First-principles data

With r²SCAN+U, we obtain for a (100)-oriented surface of olivine LiMnPO₄ a surface energy of 0.9 J/m2.
With r2SCAN, we obtain for tetragonal Co20 Mn18 Th1 Zr1 [I4/m, tetragonal] a calculated band gap of 0.0 eV.
Calculations on a (001)-oriented surface of monoclinic Cu1 In2 Na3 S8 Sc2 [P2/m, monoclinic] (slab: large) with the study of adsorption in HSE06 (starting from r²SCAN+rVV10's structures) yield an adsorption energy of CO by HSE06 of -0.72 eV.
With r2SCAN, we obtain for KCa14B5N15 [P4/m] a volume of 15 Å³/atom.
Calculations on rhombohedral Ga1 La12 O24 Sn2 V1 [R-3, rhombohedral] with r2SCAN yield a volume of 17 Å³/atom.
Calculations on monoclinic Hf1 O5 Si1 Sr1 [C2/c, monoclinic] with r2SCAN yield a volume of 13 Å³/atom.
Calculations on half-Heusler LiInSn [F-43m] with r2SCAN yield a density of 5.27 g/cm³, a cohesive energy of 2.67 eV/atom and a states at Fermi level of 0.041 per eV per atom.
Calculations on tetragonal Al3 Co3 La1 [P4/nmm, tetragonal] (compare: mixture) with PBEsol yield a volume in PBEsol of 14.87 Å³ per atom, a formation energy in PBEsol of -0.488 eV per atom and a largest moment on an atom in PBEsol of 0.00 μB.
With DD-RSH-CAM with spin-orbit coupling, we obtain for N-Nb₂O₅ [C2/m, monoclinic] a calculated excess of the least direct gap over the band gap by DD-RSH-CAM of 0.48 eV.
Calculations on monoclinic Mn3 Ni10 O16 [C2/m, monoclinic] with r²SCAN+U yield a bulk modulus of 167 GPa.
With r2SCAN, we obtain for a (01-15)-oriented surface of rhombohedral Al4 Cu9 Sr1 [R3c, rhombohedral] a surface energy of 1.5 J/m2.
With r2SCAN, we obtain for a (20-1)-oriented surface of triclinic Bi6 O12 Ru1 [P-1, triclinic] a surface energy of 0.5 J/m2.
With r2SCAN, we obtain for a (210)-oriented surface of MnP-type RhSb a surface energy of 1.0 J/m2.
With r2SCAN, we obtain for tetragonal O6 Te1 Y2 [P4₂/mnm, tetragonal] a formation energy of -2.7 eV/atom.
With r2SCAN, we obtain for hexagonal Co3 Ga1 Ge2 [P6/mmm, hexagonal] a density of 7.90 g/cm³, an energy above competing phases of 10 meV/atom, a cohesive energy of 4.25 eV/atom and a states at Fermi level of 0.34 per eV per atom.
Calculations on rhombohedral Ge1 S1 Se3 Sr3 [R3m, rhombohedral] with r²SCAN+rVV10 yield a calculated least direct gap of 1.36 eV.